Computed values

Within RPBE, interstitial F at the Σ5 (210)[001] symmetric tilt grain boundary in L12 Al3Sc (one solute atom per 1.12 nm²) (remark: not checked against measurements) is found to have a Rice-Wang embrittlement energy per solute atom, signed negative for embrittlers and positive for cohesion enhancers, solute not redistributed after cleavage of -0.85 eV.
Within CCSD(T)//PBE0-D3(BJ), the gas-phase reaction Al(N(CH3)2)2(acac) → Al(CH3C(O)CHC(CH2)O)(N(CH3)2) + HN(CH3)2 (acac: acetylacetonate) (remark: not checked against measurements) is found to have a ΔH_298K of reaction of 166.4 kJ mol⁻¹.
An O atom (in C6H15HfO3; bonded to H and Hf; accepting an H bond from O) of the adsorbed product of the step O-Hf(OiPr)3* + H2O → O-Hf(OH)(OiPr)2* + iPrOH (earlier: Hf(OiPr)4 monomer binds at O-H and loses OiPr as iPrOH) on α-cristobalite SiO2(101) with 4.9 single silanols per nm² (coverage 0.61 per nm²) was studied in HSE06 ΔSCF on r²SCAN+rVV10 geometries (remark: its lab check passed, but had no case like this; the product may have lower forms), where its binding energy Eb of the oxygen 1s level with respect to the vacuum level of the surface without adsorbates (calibrated to one measured line) equals 537.60 eV and its ΔEB(O 1s) relative to the substrate line equals -0.35 eV.
A N-on-Ga antisite (N_Ga) in alpha-GaN (charge +3, spin 1/2, about Cs symmetry, nucleus: Ga with 4 N at 1.94 to 1.96 Å, 4.73 Å from the atom with the most spin, mean of 2 alike) was studied in HSE (remark: the sign means little, as η is near 1), where its CQ(⁶⁹Ga) equals -4.30 MHz and its asymmetry parameter η equals 0.93.
Within transition-state theory with Eckart tunneling on ωB97M-V//ωB97X-D3(BJ), the gas-phase reaction HfCp2Cl2 + B(OH)(OSiH3)2 → Hf(OB(OSiH3)2)CpCl2 + CpH (second reactant: a molecular model of boron's hydroxyl; surface modeled: silica) (remark: not checked against measurements; part of the path wasn't followed, so the barrier may be higher) is found to have a base-10 logarithm of the high-pressure-limit probability of reaction per collision at 100 °C of -16.5, a base-10 logarithm of the high-pressure-limit probability of reaction per collision at 200 °C of -14.6, a base-10 logarithm of the high-pressure-limit probability of reaction per collision at 300 °C of -13.2 and a base-10 logarithm of the high-pressure-limit probability of reaction per collision at 400 °C of -12.3.
a shorted metal-ferroelectric-metal structure of Pca2_1 Hf0.5Zr0.5O2(001) with Al(111) as top and bottom electrodes (8 cation planes thick, ordered alloy, fcc Al strained to fit the film, abrupt single-domain model, polarization counted from cubic fluorite) was studied in LDA on r²SCAN+rVV10 geometries (remark: not checked against measurements; the electrode is strained by up to 6.9%), where its electric field across the film thickness (negative when opposing the polarisation) equals 0.2 MV/cm.
The reaction Si2H6(g) → SiH3* + SiH3* (dissociative adsorption) at the two atoms of one dimer (bare Si and bare Si) on H-precovered Si(001)-(2×1), reaction site excepted, with one Sb atom as the nearest non-bonded top-layer neighbour of like type (no H on Sb, 2.36 nm² cell) was studied in transition-state theory on RPBE//r²SCAN+rVV10 (remark: r2SCAN+rVV10 missed its lab check on barriers), where its log10 of the reaction rate per free site in s⁻¹ from the gas at 1 Torr and 400 °C equals -3.0, its log10 of the reaction rate per free site in s⁻¹ from the gas at 1 Torr and 600 °C equals -1.8, its log10 of the reaction rate per free site in s⁻¹ from the gas at 1 Torr and 800 °C equals -0.9 and its log10 of the reaction rate per free site in s⁻¹ from the gas at 1 Torr and 1000 °C equals -0.4.
N occupying the oxygen site in underdense a-InGaZnO4 (ρ = 5.24 g cm⁻³) (at an O site originally bonded to Ga at 1.82 Å, Ga at 1.89 Å, Zn at 2.03 Å) was studied in HSE (remark: a learned potential made the glass; not checked against measurements, and a related check on crystals missed; one site in one model), where its charge-state transition level (−1/+1) referenced to the VBM equals 1.20 eV.
Within a collision-limit estimate on CCSD(T)//PBE0-D3(BJ), the gas-phase reaction TiCpBr3 → TiCpBr2 + Br (remark: not checked against measurements) is found to have a log10 of the upper-bound first-order rate constant (s⁻¹) in the high-pressure limit at 200 °C of -15.8, a log10 of the upper-bound first-order rate constant (s⁻¹) in the high-pressure limit at 300 °C of -10.2 and a log10 of the upper-bound first-order rate constant (s⁻¹) in the high-pressure limit at 400 °C of -6.2.
RP Ca4Hf3O10 (stress-free, space group P21/c, the ideal Ruddlesden-Popper cell's axes a ≤ b) was studied in PBEsol on r²SCAN+rVV10 geometries (remark: not checked against measurements; the Ruddlesden-Popper cell can't hold tilts that may lower it), where its mean Ca Born charge Z* parallel to a equals 2.37 e, its mean calcium dynamical effective charge along the b axis equals 2.37 e, its Born effective charge along c averaged over all Ca ions equals 2.47 e, its mean Hf Born charge Z* parallel to a equals 5.57 e, its mean hafnium dynamical effective charge along the b axis equals 5.57 e and its Born effective charge along c averaged over all Hf ions equals 5.23 e.
Within HSE, substitutional Fe on the Sn site (Fe_Sn) in rutile SnO2 (P42/mnm, #136) (charge -1, spin 5/2, about D2h symmetry, nucleus: Sn with 6 O at 2.06 to 2.07 Å, 5.86 Å from the atom with the most spin, mean of 4 alike) is found to have a spin-up minus spin-down electron count in the atom's Voronoi cell of 0.000 electrons.
Interstitial B in zinc-blende GeSi (F-43m) (ordered model, charge +1, no free-carrier scattering) was studied in HSE06 (partly with r²SCAN force constants) + T-matrix and Boltzmann transport (remark: the same calculation in r2SCAN missed its lab check on dopants that give free carriers; from a small supercell, whose images affect the defect strongly; the real, disordered material conducts heat much less well), where its threshold defect concentration (10% decrease in lattice thermal conductivity κ_lat, 300 K) equals 1.1e+19 per cm³ and its threshold defect concentration (50% decrease in lattice thermal conductivity κ_lat, 300 K) equals 2.4e+20 per cm³.
The H-N pair (interstitial H and interstitial N) in Cu (Fm-3m) (108-site supercell, 2.70 Å apart, sharing 2 host neighbours, H beside 6 Cu, N beside 6 Cu) was studied in r²SCAN, where its V_rel(pair) − ΣV_rel(isolated defects) equals 0.0 Å³, its maximum displacement d_max of the host atoms equals 0.15 angstrom, its Bader charge on H equals -0.29 e, its shortest hydrogen-copper distance equals 1.76 angstrom, its Bader charge on N equals -1.21 e and its shortest nitrogen-copper distance equals 1.91 angstrom.
an isolated pair of neutral As and Pt atoms (lowest electronic state found, head-on collision, by centre-of-mass energy) was studied in scalar-relativistic Hartree-Fock (remark: not checked against measurements), where its apsis of the collision at 300 eV equals 0.921 angstrom, its apsis of the collision at 1000 eV equals 0.680 angstrom and its apsis of the collision at 3000 eV equals 0.503 angstrom.
Within scalar-relativistic r²SCAN, the F + Fe system (two neutral atoms in free space) (lowest electronic state found, head-on collision, by centre-of-mass energy) (remark: not checked against measurements) is found to have an apsis of the collision at 1000 eV of 0.3916 angstrom and an apsis of the collision at 3000 eV of 0.2454 angstrom.
layered hexagonal (held flat) Al0.83Sc0.17N with compensating vacancies on 2.08% of the cation sites and compensating vacancies on 2.08% of the N sites (stress-free, one quasi-random Al39Sc8N47 cell) was studied in DFT-LDA, where its lattice parameter a equals 3.336 angstrom and its c-axis lattice constant equals 4.194 angstrom.